DFT results

r2SCAN+D4 gives AcAsS [P21/m] a quadrupole resonance frequency of ⁷⁵As of 124.4 MHz.